When antipolar orthorhombic (Pbca) ZrO2 with N on 1.56% of the anion sites and F on 1.56% of the anion sites (unstrained Zr32O62NF supercell) is calculated with r2SCAN+rVV10, the average QTAIM atomic charge of Zr is 2.69 e, the average QTAIM atomic charge of O is -1.35 e, the average QTAIM atomic charge of N is -1.66 e and the average QTAIM atomic charge of F is -0.82 e.
When gaseous Ni(MeCp)(allyl) (name: (allyl)(methylcyclopentadienyl)nickel) is calculated with binary-encounter-Bethe (BEB) theory on G0W0 levels//ωB97X-D3(BJ) (remark: not checked against measurements), the σ_ion (total, electron impact, 8 eV) is 0.144 Å², the σ_ion (total, electron impact, 10 eV) is 1.05 Å², the σ_ion (total, electron impact, 12 eV) is 2.26 Å², the σ_ion (total, electron impact, 15 eV) is 4.96 Å², the σ_ion (total, electron impact, 20 eV) is 10.5 Å² and the σ_ion (total, electron impact, 30 eV) is 18.7 Å².
When a V_O+NH defect near the interface of a-SiO2 on β-Ga2O3(-201) (1.0 Å deep, β-Ga2O3 side of interface 1) is calculated with HSE06 (remark: one site in one model; the passivant doesn't stay bonded at the defect; this method missed its lab check), the charge transition level (CTL) +1/0 with the β-Ga2O3 VBM set to zero is 1.37 eV.
We ran r2SCAN+rVV10 on a surface Al atom (bonded to 6 Al, and to Cl of the adsorbate; 0.3 Å above the adsorbate-free surface's top heavy atom) beside the adsorbed product of the step TiCl4 → TiCl3* + Cl* on bare Al(111) (coverage 0.91 per nm²) (remark: the product may have lower forms) and found that its smallest bond length d(Al–Al) is 2.81 angstrom, its longest Al–Al bond is 2.87 angstrom and its surface–adsorbate Al–Cl bond length is 2.19 angstrom.
We ran HSE06 on silver at the hafnium position in hafnium zirconate (Pc, #7) (polar orthorhombic phase, Hf and Zr in alternate (001) planes, charge -2, spin 1/2, about C1 symmetry, nucleus: Zr with 7 O at 2.05 to 2.24 Å, 3.44 Å from the atom with the most spin) (remark: hardly checked against measurements for such a metal; the isotropic part is numerically unsure by about 3 MHz; the isotropic part lacks core polarization) and found that its ⁹¹Zr isotropic hyperfine coupling constant is 2.64 MHz.
We ran r2SCAN+rVV10//rev-vdW-DF2 on the reaction SiH3Cl* → SiH2Cl* + H* on Si-terminated tetragonal MoSi2(112) precovered with 4.0 N(CH3)2 per nm² (1.24 nm² cell) (remark: not checked against measurements) and found that its reaction energy with each species adsorbed separately is -0.55 eV.
We ran PBE0-D3(BJ)/SMD//B3LYP-D4 with no outer waters on the aqueous conversion of [Ce(C2H3O2)3(H2O)4] (distorted tricapped trigonal prismatic, doublet, ligand bound by 5 carboxyl O) to [Ce(C2H3O2)3(H2O)5] (square antiprismatic, doublet, ligand bound by 3 carboxyl O) (balanced by liquid water; ligand, in any protonation state: acetate) (remark: not checked against measurements) and found that its standard Gibbs energy change at 25 °C is 2.4 kJ/mol.
We ran r2SCAN on HSE06 geometries on a vacancy on the oxygen sublattice paired with germanium at the yttrium position in C-type yttrium(III) oxide (charge -2, spin 1/2, on the Y site with 6 O at a mean 2.28 Å, about C1 symmetry, nucleus: Y with 5 O at 2.23 to 2.29 Å, 3.24 Å from the atom with the most spin) and found that its atomic spin population (Voronoi partitioning) is 0.033 electrons.
When a copper interstitial paired with calcium at the hafnium position in monoclinic hafnium dioxide (P21/c, #14) (charge 0, spin 1/2, about C1 symmetry, nucleus: Cu with 4 O at 1.90 to 1.94 Å, 1 Ca at 2.52 Å and 1 Hf at 2.58 Å, part of the defect and with the most spin) is calculated with HSE06 (remark: transition-metal guests' couplings missed their lab check; much of the isotropic part may be the PAW potential's error; the orbital term is left out, and may be large), the smallest-magnitude principal value of the ⁶³Cu hyperfine tensor is -101 MHz, the principal value of A(⁶³Cu) with the second-largest magnitude is -109 MHz, the ⁶³Cu principal hyperfine coupling constant (largest in magnitude) is -891 MHz and the core-polarization contribution to the isotropic hyperfine coupling constant of ⁶³Cu is -197 MHz.
We ran LAK on r2SCAN geometries on a Zn atom (bonded to 4 O; 3.39 Å from the defect) at interstitial H (charge -1; as H on metal; nearest metals Zn at 1.7 Å, In at 1.9 Å, Zn at 2.9 Å, Zn at 3.4 Å and Ga at 3.5 Å) in amorphous In-Ga-Zn-O (In:Ga:Zn = 2:1:3) (remark: such values missed their lab check; a learned potential made the glass; usually not the lowest form at this charge; includes a lasting rearrangement of the glass; the sign means little, as η is near 1) and found that its electric quadrupole interaction constant C_Q(⁶⁷Zn) is -24.5 MHz.
When a hydroxyl's O at interstitial H (charge +1) in amorphous In-Zn oxide (In:Zn = 2:1) is calculated with LAK with a full core hole on r2SCAN geometries (remark: such values missed their lab check; a learned potential made the glass; some sites aren't minima in HSE06; some sites include a lasting rearrangement of the glass), the O K-edge onset (σ = 0.25 Mb, 1 eV broadening, calibrated to expt. ZnO peak, avg. of 32 sites) is 533.30 eV, the lower end of the range of oxygen K-edge onsets across 32 sites (defined at 0.25 Mb, 1 eV spectral broadening, energy axis calibrated with the measured ZnO peak) is 532.43 eV, the O K-edge XANES onset energy (maximum across 32 sites, 0.25 Mb cross-section criterion, 1 eV broadening, energy scale aligned with the measured ZnO peak) is 534.02 eV, the site-to-site variation in the oxygen K-edge onset (1σ, 32 sites) is 0.40 eV, the mean O K-edge absorption onset over the 5 sites bonded to 2 In (cross-section threshold 0.25 Mb, 1 eV broadening, calibrated to the measured ZnO peak) is 532.97 eV and the mean O K-edge absorption threshold energy over the 10 sites coordinated to 2 In and 1 Zn (defined at 0.25 Mb, 1 eV broadening, energy axis calibrated on the measured ZnO peak) is 533.41 eV.
When an In atom (with a share of the trapped electrons; neighbours O at 2.07, 2.12, 2.30 and 2.40 Å; nearest metal In at 2.75 Å; 2.91 Å from the defect) at interstitial H (charge -1; as a hydroxyl; nearest metals Zn at 2.5 Å, In at 2.6 Å, Zn at 2.9 Å, In at 2.9 Å and Zn at 3.4 Å) in amorphous In-Ga-Zn-O (In:Ga:Zn = 1:1:4) is calculated with r2SCAN (remark: not checked against measurements; a learned potential made the glass; metals trap two of the electrons, and in HSE06 such forms are almost never as stable as charge +1; includes a lasting rearrangement of the glass; without the cell's charged background, about 0.2 eV higher per unit of positive charge; with the core hole its sign may differ), the initial-state contribution to the In 1s binding energy shift from the average over In atoms in the defect-free film is 0.31 eV and the defect-induced initial-state shift in the In 1s binding energy of the same atom is 0.03 eV.
We ran r2SCAN+rVV10 on Sn(NMe2)4 adsorbed on hydroxylated β-Ga2O3(010), with 5.8 terminal OH and 5.8 bridging OH per nm² (0.73 intact molecules per nm²) and found that its shortest bond from adsorbate N to surface Ga is 2.23 angstrom, its shortest bond from adsorbate Sn to surface O is 2.21 angstrom, its shortest hydrogen bond donated by surface O-H groups, H···N distance is 1.68 angstrom, its largest change in d(Sn–N) from the free to the adsorbed molecule is 0.139 angstrom, its largest change in d(C–N) from the free to the adsorbed molecule is 0.027 angstrom and its largest change in d(C–H) from the free to the adsorbed molecule is -0.010 angstrom.
When a lithium interstitial in Ge4Se3S (P-1, #2) (atomically ordered alloy, growth limit most favourable to defect formation, lithium chemical potential of -2.18 eV measured from the element) is calculated with r2SCAN+rVV10 with HSE06 band edges + a hydrogenic model with r2SCAN's band mass (remark: a lower state may be missing; not checked against measurements), the formation energy (charge 0, Fermi level at VBM) is 2.11 eV.
We ran r2SCAN-D4//ωB97X-D3(BJ) on the insertion reaction HfF4 + SiF2 → Hf(SiF3)F3 in the gas phase (remark: the same calculation in ωB97M-V missed its lab check on activation energies; a lower saddle may exist; part of the path wasn't followed, so the barrier may be higher; a far lower saddle may exist) and found that its singlet TS enthalpy at 298 K with respect to the isolated reactants (step 2 of 2) is -10.1 kJ/mol.
When the reaction NH3(g) + H* → NH2* + H2(g) (exchange with a surface group; the two bonds swap partners) at a surface Si atom on 4H-SiC(11-20):H surface (lateral cell size 1.07 nm²) is calculated with r2SCAN+rVV10, the final length of the N-Si bond formed in the reaction is 1.73 angstrom.
We ran HSE06 on wurtzite GaN with Zn on 25% of the cation sites and Ge on 25% of the cation sites (stress-free, one quasi-random Ga24Zn12Ge12N48 cell, single domain) (remark: the same calculation in r2SCAN+rVV10 missed its lab check) and found that its piezoelectric charge constant d33 is 2.4 pm/V, its piezoelectric charge constant d31 is -1.3 pm/V, its piezoelectric charge constant d15 is -2.9 pm/V and its d33,f (clamped film, along c) is 1.80 pm/V.
When barium at the molybdenum position in 2H-molybdenum(IV) telluride (P63/mmc, #194) is calculated with r2SCAN+rVV10 (remark: the spin is unsure), the number of unpaired electrons in the +1 charge state is 1, the number of unpaired electrons in the -1 charge state is 1, the m_loc(Ba), q = +1, PAW-sphere projection is 0.01 μ_B and the m_loc(Ba), q = -1, PAW-sphere projection is 0.01 μ_B.
When surface decomposition of C2H4* to CH2CH* + H* on the Al termination of Ni2Al3(10-11) is calculated with harmonic transition-state theory on r2SCAN+rVV10//rev-vdW-DF2 (remark: the same calculation in rev-vdW-DF2 missed its lab check on barriers), the log10 of the forward rate constant in s⁻¹ at 200 °C is -0.5, the log10 of the forward rate constant in s⁻¹ at 300 °C is 1.9, the log10 of the forward rate constant in s⁻¹ at 400 °C is 3.6, the log10 of the reverse rate constant in s⁻¹ at 300 °C, per site at unit coverages is 3.2 and the log₁₀ of the surface reaction probability per collision from the gas phase at 300 °C is -0.1.
When the reaction Ga(CH3)3(g) + NH2* → NH(Ga(CH3)2)* + CH4(g) (exchange with a surface group; the two bonds swap partners) at a surface In atom on otherwise clean InN(10-10) (a neighbouring N bears H, 1.61 nm² cell) is calculated with r2SCAN+rVV10 (remark: the surface rearranged as it relaxed), the R(Ga-N) in the transition-state geometry, new bond is 1.96 angstrom, the R(C-H) in the transition-state geometry, new bond is 1.41 angstrom, the d(Ga–C) at the TS (bond cleaved) is 2.29 angstrom, the d(N–H) at the TS (bond cleaved) is 1.35 angstrom and the lower bound on the imaginary mode frequency at the first-order saddle point is 1469 cm-1.
We ran CCSD(T)//ωB97X-D3(BJ) on the gas-phase oxidative addition of CH3OH to Rh(CH2CHCH2)(CO) to form RhH(CH2CHCH2)(CH3O)(CO) (remark: the same calculation in ωB97M-V missed its lab check on activation energies; its basis overbinds saddles with such heavy atoms, so the barrier is probably too low) and found that its 298 K activation enthalpy for the singlet channel measured from the separated-reactant asymptote is 33.1 kJ/mol.
We ran r2SCAN-D4//ωB97X-D3(BJ) on Pt(CH2CHCH2)2 + HI → Pt(CH2CHCH2)I + CH3CHCH2 (gas-phase protonolysis) (remark: the same calculation in ωB97M-V missed its lab check on activation energies) and found that its singlet TS enthalpy at 298 K with respect to the isolated reactants (step 1 of 2) is 11.3 kJ/mol.
When an anatase cell of 16 TiO2 units with indium replacing 1 of the titanium atoms and 1 Li in the interstices (stress-free, lowest-energy arrangement identified) is calculated with r2SCAN+rVV10 (remark: this method missed its lab check; the rutile cell can't hold a distortion that may lower it; these methods wrongly put other TiO2 phases below rutile), the total energy with respect to the rutile phase is -2.9 meV per formula unit.
We ran r2SCAN+rVV10//rev-vdW-DF2 on solid C2H9B3Cl2N4 (SMILES CN(C)B1NB(Cl)NB(Cl)N1) (molecular solid crystallizing in P-1, primitive cell containing 4 formula units) (remark: the same calculation in rev-vdW-DF2 missed its lab check on differences between like compounds) and found that its static sublimation energy without vibrational contributions is 102.8 kJ/mol and its heat of sublimation at 298 K is 97.3 kJ/mol.